First-principles data

Crystal  Symmetry  Case  Theory  Remark  Result
ordered BeSn0.875Si0.125As1.5P0.5 (120)  P1, no. 1  -  r²SCAN  may be polar  γ_surf 0.95 J/m²
NiGaAlO4  P4122, no. 91  -  r²SCAN  -  E_form -2.31 eV atom⁻¹
Cs3Y3HgCd2Se9  Cmcm, no. 63  -  r2SCAN+rVV10  -  E_form -1.56 eV atom⁻¹
SrIn4  I4/mmm, no. 139  -  r2SCAN+rVV10  -  density 6.35 g/cm³; E_compound − E_competing phases -4 meV per atom; cohesive energy per atom 2.91 eV atom⁻¹; total density of states (TDOS) at EF 0.18 per eV per atom
YMnSn2  C2/m, no. 12  -  r²SCAN  -  E_form -0.33 eV atom⁻¹
ordered La2Sn0.125Si2.875O9  Cm, no. 8  -  r²SCAN  -  magnetization M 0.00 μB/atom
CaYCu4Si4  P4/mmm  face: (1 0 3)  GGA-PBEsol  -  surface energy γ of the (103) face with its energetically favored termination 1.31 J/m²
Co2Ta9S6  P-62m, no. 189  -  r2SCAN+rVV10  -  density 10.74 g/cm³; cohesive energy per atom 6.92 eV atom⁻¹; total density of states (TDOS) at EF 0.367 per eV per atom
Pd7Au4Cd  P-1, no. 2  -  r²SCAN  -  magnetization M 0.00 μB/atom
MnRh2O4  Fd-3m  -  HSE  -  calculated Eg 2.76 eV
ScMnGe  Pnma, no. 62  -  r²SCAN  -  density 5.48 g/cm³; E_compound − E_competing phases -53 meV per atom; cohesive energy per atom 4.40 eV atom⁻¹; total density of states (TDOS) at EF 0.64 per eV per atom
CoIrSb4C6O6F26  P1  -  HSE  -  calculated Eg 4.10 eV